Task: estimate the LAK on r2SCAN geometries result for a Ga atom (neighbours O at 1.75, 1.76 and 1.79 Å; nearest metal Ga at 2.95 Å; 2.86 Å from the defect) at an O vacancy (charge +2; the missing O was bonded to 2 Ga and 1 Zn; nearest metals Zn at 2.0 Å, Ga at 2.2 Å, Ga at 2.9 Å, Zn at 3.3 Å and Ga at 3.5 Å) in amorphous ternary oxide containing gallium and zinc in a mole ratio of 1 to 1 (remark: such values missed their lab check; a learned potential made the glass).
Answer: quadrupole coupling C_Q of ⁷¹Ga 60.9 MHz and field-gradient asymmetry η 0.32